| Crystal | Symmetry | Case | Theory | Remark | Result |
|---|---|---|---|---|---|
| monoclinic Sb₄Se₃Te₃ | C2/m | - | SevenNet-0 (machine-learned potential) | without LO-TO splitting | highest zone-center phonon frequency 168 cm⁻¹ |
| dicalcium cuprate | - | film, in (001) orientation,, about 12 Å thick, with magnesium in place of the outermost calcium | PBE | doubtful | density of states within about 0.2 eV of the Fermi level 0.118 states/eV per atom |
| tetragonal Zr₂AlAsTe₂ | P-4m2 | - | PBE | - | density of states within about 0.4 eV of the Fermi level 0.216 states/eV per atom |
| tetragonal ruthenia | P4₂/mnm | neutral interstitial O, 24-atom supercell | PBEsol | - | largest shift of a host atom 0.679 Å |